First-principles data

transition-state theory on optB88-vdW//r2SCAN+rVV10 predicts that the reaction [C4H10O2Si]H* + HfCp(NMe2)3 → [C4H10O2Si]Hf(C5H5)(NMe2)2* + HNMe2 (HfCp(NMe2)3 = (cyclopentadienyl)tris(dimethylamido)hafnium) at a full inhibitor layer of butyltrihydroxysilane (bound by Si(nBu)(OH)3 + H* → SiC4H11O2* + H2O; 2.8 per nm²) on OH-terminated amorphous SiO2 (4.1 OH nm⁻²) (surface cell area 1.45 nm², p = 10 Pa) (remark: not checked against measurements; from a constrained structure, not a true saddle; one patch of a glass that a learned potential made; the slab has a lower form; the true top may be higher; with estimated vibrations) has a Arrhenius activation energy of the reaction from the adsorbed state (250 °C) of 0.70 eV, a log10 of the rate constant of the reaction from the adsorbed state in s⁻¹ (250 °C) of 3.5, a log10 of the reverse rate constant in s⁻¹ (250 °C) of -0.1 and a log10 of the reaction probability per collision (250 °C) of -3.9.